DFT results

Si at the Σ11(332)[1-10] STGB in bcc W, 1.06 solute atoms per nm² by GGA-PBEsol (remark: the same calculation in r2SCAN missed its lab check) -> segregation energy at the most stable site, relative to the most stable site in bulk W (negative = bound) -1.09 eV